compound	functional	remark	result
amorphous SiO$_{0.8}$N$_{0.8}$	r2SCAN with HSE06's shift	a learned potential made the glass	calculated Tauc gap 5.05 eV; refractive index at 633 nm 1.756
amorphous ZnO–WO$_{3}$–In$_{2}$O$_{3}$–SnO$_{2}$ (69.4 mol% ZnO, 20.7 mol% WO$_{3}$, 3.6 mol% In$_{2}$O$_{3}$, 6.2 mol% SnO$_{2}$)	r²SCAN	a learned potential made the glass	static dielectric constant 13.3
amorphous Se$_{50}$Sb$_{40}$Te$_{10}$	r2SCAN with HSE06's shift	a learned potential made the glass; this method failed a lab check: Tauc gap, between like materials	calculated Tauc gap 1.25 eV
amorphous La$_{2}$O$_{3}$–HfO$_{2}$–Ta$_{2}$O$_{5}$ (29.7 mol% La$_{2}$O$_{3}$, 55.1 mol% HfO$_{2}$, 15.2 mol% Ta$_{2}$O$_{5}$)	r²SCAN	a learned potential made the glass	static dielectric constant 20.6